compound & symmetry & case & functional & remark & result \\
\hline
thermal ALD of Ru on Ru(0001) from Ru(CH2CHCHCH2)(CO)3, then HCOOH & - & doses: 10 Pa for 2 s then 100 Pa for 10 s, with 5 s purges & a mean-field microkinetic model on RPBE//rev-vdW-DF2 (worse than guessing on published processes) & this model missed its lab check; the precursor already loosens a ligand as it lands; the model has no sink for the precursor's carbon, so any that stays limits growth; no growth of Ru, with solid C favoured; that may be false, as this functional puts deposition too far uphill & net Ru growth per cycle at 400 °C 0.016 atoms/nm² \\
bixbyite In$_{2}$O$_{3}$ & - & N$_{\mathrm{O}}$-Sn$_{\mathrm{In}}$, charge +1, spin 1/2, on the In site with 6 O at a mean 2.18 Å, about C1 symmetry, nucleus: N with 1 Sn at 2.12 Å and 3 In at 2.17 to 2.51 Å, part of the defect and with the most spin & HSE06 & - & PAW-sphere p spin population of the atom 0.527 electrons \\
formation of HCO* and OH* from HCOOH* on molybdenum (321) precovered with (CH$_{3}$)$_{3}$CN at an areal density of 3.0 × 10¹⁴ cm⁻² & - & slab area 1.67 × 10⁻¹⁴ cm² per cell & r2SCAN+rVV10//rev-vdW-DF2 & the same calculation in rev-vdW-DF2 missed its lab check on clean surfaces' barriers; the layer rearranges into a lower form than its reference; the layer has a lower arrangement that the search missed; counts from the reactant's rearranged layer; the top may be too high, as its layer is in a higher form than the reactant's; the search may have missed a lower arrangement of the layer & reaction barrier measured from the adsorbed reactant 0.41 eV \\
bilayer of α-In2Se3-type Ga2Te3 (fourfold side up) on α-In2Se3-type Ga2Te3 (fourfold side down) in AbBcA AbCcA stacking & - & anion positions in capital letters, lowest atomic plane first & rev-vdW-DF2 & not checked against measurements; rough, as the gap is nearly or fully closed; a layer's own planes slip at some shifts, so it may keep its form only by symmetry; a layer's own planes begin to slip between the stable stackings; sensitive to the choice of valence shells & E$_{rel}$ (reference: AbBcA BcAaB stacking) 141.12 meV per unit cell \\
titanium aluminum carbide Ti$_{2}$AlC & P6$_{3}$/mmc & MAX-phase structure under uniaxial tensile stress along [0001], lateral and shear stresses relaxed to zero & PBEsol & - & true stress at 1% elongation 2.57 GPa; true stress at 2.5% elongation 6.25 GPa; true stress at 5% elongation 11.7 GPa; true stress at 7.5% elongation 16.2 GPa; true stress at 10% elongation 19.6 GPa; true stress at 12.5% elongation 22.3 GPa \\
near-interface V_O–H defect in an a-Al$_{2}$O$_{3}$/ML WSe$_{2}$ stack & - & in the amorphous Al$_{2}$O$_{3}$, 1.7 Å away from interface 1 & HSE06+D3(BJ) & one site in one model; the passivant doesn't stay bonded at the defect; its depth differs with its charge & net spin polarization N↑ − N↓ in charge state +3 0.00 μB; shortest bond length of the H atom, to O, charge state +3 0.976 Å; intrinsic atomic orbital (IAO) partial charge of H in charge state +3 0.38 e \\
TiF$_{3}$(ads) on Ti$_{5}$Si$_{3}$(0001) with Si/Ti termination & - & - & RPBE//rev-vdW-DF2 & the same calculation in rev-vdW-DF2 missed its lab check; the program warned about an electronic state & adsorption energy (negative values indicate binding) -2.45 eV; formation energy referenced to solid Ti and gas-phase HF and H$_{2}$ -5.81 eV \\
near-interface V_O for SiO$_{2}$ on the polar c-plane faces of 4H-SiC & - & 1.2 Å into the amorphous SiO2 from interface 2, the C face, (000-1), of 4H-SiC against SiO2, total charge 0, reaction: Si-Si + H2O → Si-OH + H-Si & r2SCAN & one path at one site in one model; the top is that of the reactants' approach, before the bond breaks; the bond breaks after this top; only H's modes are counted, with one too many at the saddle; not checked against measurements & ZPE correction to the forward barrier (H) 0.000 eV; ZPE correction to E$_{a}$,fwd with D in place of H 0.000 eV; zero-point energy correction to the reverse barrier for hydrogen 0.064 eV; zero-point shift of the backward barrier, ²H 0.045 eV; reaction ZPE change, products minus reactants, with ¹H -0.064 eV; zero-point vibrational energy (ZPVE) correction to the energy of reaction, deuterium case -0.046 eV \\
AlN(10$\bar{1}$0) with 1 ML NH$_{2}$ atop surface Al and 1 ML H atop surface N (one per site) & - & band of the antisymmetric N-H stretch of NH2 bonded to Hf (2 modes per cell) at the reacting site after the step N-H* + N-Hf(NH2)3* → (N)2Hf(NH2)2* + NH3 (earlier: HfCl4 binds at N-H and loses Cl as HCl, then NH3 replaces the grafted group's Cl with NH2, releasing HCl (three times)), computational cell 0.9 nm² in area & PBEsol & the product may have lower forms & harmonic band position averaged over modes with intensities as weights 3481 cm^-1 \\
wurtzite ZnO & - & B$_{\mathrm{O}}$, B shifted off its lattice site (interstitial-like, adjacent vacancy), net defect charge +3, no phonon scattering by carriers, direction-averaged & HSE06 (partly with r2SCAN force constants) + T-matrix and Boltzmann transport & the same calculation in r2SCAN missed its lab check on dopants that give free carriers; the defect's scattering is probably a little low; from a small supercell, whose images affect the defect strongly; the force constants are rough & critical defect density n$_{c}$ for a 10% loss of lattice thermal conductivity (LTC) at room temperature 2.9e+18 cm^-3; critical defect density n$_{c}$ for a 50% loss of lattice thermal conductivity (LTC) at room temperature 4.7e+19 cm^-3 \\
4H-SiC & - & complex formed by silicon-site vanadium and a missing carbon atom, C_h plus Si_h, net spin 0 μB at charge -1, 1 μB at charge -2, metastable at charge -2 & HSE06 & such values missed their lab check & ΔE$_{rel}$ at q = -1, initial geometry q = -2 0.31 eV; Huang–Rhys factor S for relaxation in charge state -1 from the geometry of charge state -2 4.6; effective phonon energy at charge -1, -1/-2 configuration coordinate 57 meV; ΔE$_{rel}$ at q = -2, initial geometry q = -1 0.30 eV; Huang–Rhys factor S for relaxation in charge state -2 from the geometry of charge state -1 4.5; effective phonon energy at charge -2, -1/-2 configuration coordinate 55 meV \\
amorphous Ga-Zn oxide (Ga:Zn = 2:1) & - & O atom (bonded to 2 Ga and 1 Zn at 1.82 to 2.03 Å) (the higher in coupling of 2 such), defect-free, quenched sample 3 & r2SCAN with semicore states & such values missed their lab check; a learned potential made the glass & C_Q(¹⁷O) 5.72 MHz \\